AgBSe2 [I-42d] / r²SCAN / calculated E_gap 2.14 eV
ReTiSSe3 [P3m1] / rVV10 / ΔH_f -0.61 eV atom⁻¹
NbRb2SeBr3Cl2 [Fmm2] / r²SCAN (remark: doubtful) / m_e* 1.81 m0
Cd3MnO4 [Pmmm] / AM05 (remark: not the ground state) / net spin moment 0.61 Bohr magnetons per atom